stannite copper cadmium tin selenide in I-42m, no. 121, S_Se, 1 out of 16 by PBEsol → substitution energy -0.19 eV
cubic V6MnIn in Pm-3, no. 200, Cu_Mn, 1 out of 4 by SOGGA11 (remark: doubtful: it includes the strain energy of another functional's geometry) → substitution energy 0.52 eV
monoclinic CaV2O6 (calcium metavanadate) in C2/m, no. 12, Se_O (site 1 of 3), 1 out of 36 by r2SCAN → substitution energy 3.25 eV
tetragonal CoAl2S4 in I41/amd, no. 141, Hg_Al, 1 out of 8 by LDA (remark: not the ground state; doubtful: it includes the strain energy of another functional's geometry) → substitution energy 3.32 eV
tetragonal Ti3RhZn2 in P4mm, no. 99, Li_Zn (next to 1 Rh, 9 Ti and 4 Zn), 1 out of 8 by PET-OMat-S (machine-learned potential) → substitution energy 1.00 eV
stannite-type Cu2CdSnTe4, Ta_Cu, 1 out of 8 by r2SCAN+D3(BJ)+SOC (remark: doubtful) → substitution energy 2.23 eV
ScSi2 in C2/c, W substituting for Sc, 1 in 16 by PBEsol → substitution energy 1.00 eV
tetragonal ScRuGa5 in P4/mmm, no. 123, Hf_Sc, 1 out of 4 by r2SCAN+SOC → substitution energy 0.55 eV
monoclinic Zr2Ta2WC5 in Cm, no. 8, Ti_Zr (site 2 of 2), 1 out of 6 by r2SCAN+SOC (remark: doubtful: it includes the strain energy of another functional's geometry) → substitution energy 0.19 eV
triclinic Hg5ZnSeTe5 in P1, no. 1, As_Te (site 4 of 5), 1 out of 15 by PET-OMat-S (machine-learned potential) → substitution energy 0.78 eV
rhombohedral TaNbVC2 in R3m, no. 160, B_C (next to 3 Ta and 3 V), 1 out of 14 by PET-OMat-S (machine-learned potential) → substitution energy 0.32 eV
LiBa5Nb4O15 in R-3m, F substituting for O (site 1 of 3), 1 in 15 by HSE06 → substitution energy 0.59 eV
vacancy-ordered double perovskite cesium tellurium bromide, O_Br, 1 out of 24 by r2SCAN+D3(BJ) → substitution energy 1.05 eV
Nb2AlC MAX phase in P63/mmc, Cr substituting for Al, 1 in 8 by SevenNet-l3i5 (machine-learned potential) → substitution energy 2.57 eV
monoclinic TaNbNi2Al4 in Cm, no. 8, Zr_Ta, 1 out of 4 by PBEsol → substitution energy -0.81 eV
Zn3Ta2O8 in C2/c, B substituting for Zn (site 2 of 2), 1 in 6 by r2SCAN+D3(BJ)-ATM (remark: doubtful: it includes the strain energy of another functional's geometry) → substitution energy 1.11 eV